Simulation summary

Ta5W2Os2Cu (R-3m) / DFT-PBE / crystallographic density Dx: 17.39 g/cm^3 / energy relative to the most stable decomposition products: 52 meV atom⁻¹ / cohesive energy per atom: 7.98 eV per atom / DOS at the Fermi level: 0.29 per eV per atom
spinel CdAl2O4 (Fd-3m) / r2SCAN+rVV10 / compression modulus: 199 GPa